First-principles data

compound  method  remark  migration barrier of the pair of substitutional Si and a vacancy on Ru sites (along [1-210]) [eV]  migration barrier of the pair of substitutional Si and a vacancy on Ru sites (along [30-3-2]) [eV]  migration barrier of the Si interstitial or interstitialcy (along [1-210]) [eV]  migration barrier of the Si interstitial or interstitialcy (along [30-3-2]) [eV]
Si transport along the (101̄3)/[12̄10] symmetric tilt grain boundary in hexagonal close-packed Ru  DFT (r2SCAN)  this method missed its lab check  1.27  2.68  2.86  3.93